crystal & functional & remark & result \\
\hline
film of cubic AlP(110) on tetragonal ZnSnP2(110), coincidence cell 4 & r2SCAN+rVV10 & - & interfacial separation energy per unit area 1.20 J/m2; shortest interatomic distance across the interface 2.23 Å; interfacial dipole -0.04 eV \\
Fm-3m TaC(100) on P4mm BaTiO3(100) & r2SCAN+rVV10 & - & shortest interatomic distance across the interface 2.06 Å; interfacial dipole -0.62 eV \\
film of orthorhombic PtSi(011) on tetragonal Sr3SiO5(100) & r2SCAN+rVV10 & this method failed a lab check: work of separation & work of separation (WoS) 1.48 J/m2 \\
Cmcm YGe(001) on P21/c La2Si2O7(001) & r2SCAN+rVV10 with HSE06 band edges & this method failed a lab check: a barrier's change between two metals on one substrate & Schottky barrier to the conduction band 2.32 eV; Schottky barrier to the valence band 4.63 eV \\
crystalline Hf3YC4 on top of a-HfO2, with 4.5 O/nm² at the interface & r2SCAN with HSE06 band edges & a learned potential made the glass; doubtful & Schottky barrier to the valence band 4.494 eV \\
interface between Sc3Si5 and CdSe(000-1) & r2SCAN with HSE06 band edges & this method failed a lab check: a barrier's change between two contacts on one III–V crystal; this method failed a lab check: a barrier's change between two nitrides or other such compounds on Si or Ge & Schottky barrier to the conduction band -0.35 eV; Schottky barrier to the valence band 1.77 eV \\
single-layer PtTe2 on a Nb(110) electrode & r2SCAN+rVV10 with HSE06 band edges & the sheet didn't stay whole; this method failed a lab check: a barrier's change between two contacts, against spectra & Schottky barrier to the conduction band 1.035 eV; Schottky barrier to the valence band -0.384 eV \\
Fm-3m GeTe(100) on F-43m InSb(100) & r2SCAN+rVV10 & - & work of separation (WoS) 0.49 J/m2; shortest interatomic distance across the interface 2.88 Å; interfacial dipole 0.04 eV \\
junction between ZnS0.3125Se0.5625Te0.125 and CdxMg1−xS (x = 0.25), strained to GaAs (001) & HSE06+SOC & - & CBO (second layer relative to the first layer) 0.096 eV; VBO (first layer relative to the second layer) 1.467 eV; theoretical band gap Eg of the first layer 2.142 eV; theoretical band gap Eg of the second layer 3.705 eV \\
W3Ti on top of a-ZrO2 & r2SCAN meta-GGA & a learned potential made the glass; this method failed a lab check: effective work function on HfO₂ & effective workfunction Φ_eff 3.851 eV \\
cubic ZnSe(100) on a tetragonal Ga2AsP(001) [zincblende (100)] substrate, coincidence cell 4 & r2SCAN+rVV10 with HSE06 band edges & not checked against measurements & VBO (film relative to the substrate) -0.43 eV; CBO (film relative to the substrate) 0.15 eV \\
junction between LaInO3 and BaZrO3, strained to BaZrO3 (001) & a dielectric-dependent hybrid+SOC & - & VBO (first layer relative to the second layer) 0.288 eV; theoretical band gap Eg of the first layer 4.639 eV; theoretical band gap Eg of the second layer 5.163 eV \\